Calculations on the reaction C-H* + RuO4 → C-(RuO4·H)* at a full inhibitor layer of butyltrihydroxysilane (bound by Si(nBu)(OH)3 → SiC4H11O3* + H*; 2.8 per nm²), less one molecule per cell, on methyl-terminated amorphous SiO2 with residual OH (2.8 Si-CH3 and 1.4 OH per nm²), a model of SiOCH (1.45 nm² cell) with r2SCAN+rVV10 (remark: one patch of a glass that a learned potential made; the slab may have a lower form) yield a transition-state H–O distance (reacting atoms) of 1.13 Å, a transition-state O–C distance (reacting atoms) of 2.36 Å and a transition-state C–H distance (reacting atoms) of 1.47 Å.